Calculated properties

Crystal, Space group, Case, observed, Method, Remark, Result
monoclinic Sn5S7Se3, Cm, "ultrathin sheet, layer count 1", -, PET-OMAD-S+D3(BJ) (machine-learned potential), -, energy of formation -0.40 eV per atom
rhombohedral SnSi3Ge4, R3m, "gallium substituting for silicon (Ga_Si) (site 1 of 3), 1 in every 12 substituted", -, DFT-PBE, -, lattice constant a 4.057 Å; lattice constant c 40.33 Å; mean distance from the doped site to its 4 nearest neighbours 2.464 Å; change in volume per atom 0.225 %
cubic TaC, -, "boron substituting for carbon (B_C), 1 in every 16 substituted", -, SevenNet-l3i5 (machine-learned potential), -, substitution energy 0.13 eV
trigonal CdHgZnS3, P3m1, -, -, MACE-MPA-0 (machine-learned potential), -, bulk modulus 53 GPa
Y2O3, R-3c, "(0001) surface, 7.6 Å film", bulk Y2O3 (Ia-3): band gap 5.5 eV, DFT-HSE06, -, calculated band gap 3.76 eV
As2S3, -, ultrathin sheet, -, DFT-PBE, -, electron affinity 3.84 eV
rhombohedral GeBiSbTe4, R3m, "ultrathin sheet, layer count 1", -, r2SCAN+rVV10, doubtful, ionization potential 4.90 eV
Ga4TeSe2S, P2/m, "sheet, 1 layer", -, PBE+D4, -, calculated smallest direct gap 1.470 eV
vulcanite CuTe, Pmmn, "bismuth substituting for tellurium (Bi_Te), 25% Bi doping", -, PBEsol+D3, -, density of states within about 0.4 eV of the Fermi level 0.357 states/eV per atom
orthorhombic Ta2O5, Pmmn, "(010) surface plane, 19.7-Å-thick slab", -, DFT-PBE, -, mean distance to the nearest neighbour 1.926 Å; distance between the film's outermost nuclei 17.65 Å; shortest distance between two atoms 1.885 Å
GeCrTe3, -, ultrathin sheet, -, DFT-PBE, -, ionization potential 4.84 eV
orthorhombic CoNiSi2, Pmn21, "(010) surface plane, 15.5-Å-thick slab", -, DFT-r2SCAN, -, work function 5.00 eV
rhombohedral Sc2O3, R-3c, "neutral scandium self-interstitial (Sc_i), 40-atom supercell", -, r2SCAN+rVV10, doubtful, net spin moment of the cell 0.000 μB; largest spin moment on one atom 0.000 μB
trigonal Pb3S2Se, P-3m1, "chlorine substituting for sulfur (Cl_S), 1 in every 8 substituted", -, DFT-PBEsol, -, lattice constant a 4.237 Å; lattice constant c 10.32 Å; mean distance from the doped site to its 6 nearest neighbours 3.062 Å; change in volume per atom 0.992 %
2H-Ag, -, "(0001) surface plane, 14.4-Å-thick slab", Ag (Fm-3m): mean surface energy 1.14 J/m², EAM (force field), -, surface energy 0.62 J/m²
orthorhombic TiMo2ReS8, Pmm2, "nitrogen substituting for sulfur (N_S) (next to 2 Mo and 1 Ti), 1 in every 16 substituted", -, GFN1-xTB (tight binding), -, density of states within about 0.4 eV of the Fermi level 0.558 states/eV per atom